Calculated properties

## ordered GaP0.6As0.4 in #44
DFT (LDA) results
average volume per atom: 20.7 Å^3/atom

## AlB4N5 in #160, biaxially strained by -1% in the (0001) plane
DFT-PBEsol results
remark: without LO-TO splitting
maximum zone-center phonon frequency (no LO-TO splitting): 1252 cm^-1